DFT results

When TaHf2S4TeSe (space group Cm) is calculated with HISS (remark: doubtful: it includes the strain energy of another functional's geometry), the excess enthalpy over a mechanical mixture of Cm TaHf2S4Se2 and Cm TaHf2S4Te2 is -5.685 meV/atom.